DFT results

Within r2SCAN+rVV10, HfCl4 adsorbed on a full inhibitor layer of 2,2,6,6-tetramethyl-3,5-heptanedione (enol) (bound by Hthd → C11H19O2* + ½ H2; 1.3 per nm²), less one molecule per cell, on bare Cu(111) slab (1.48 nm² supercell) is found to have a d_min(Hf_molecule–Cu_surface) of 2.58 angstrom, a d_min(Cl_molecule–Cu_surface) of 2.44 angstrom, a height of the precursor's Hf relative to the undisturbed layer's topmost non-H atom of -2.8 angstrom and a sum of the Bader net atomic charges over the adsorbed molecule of -0.34 e.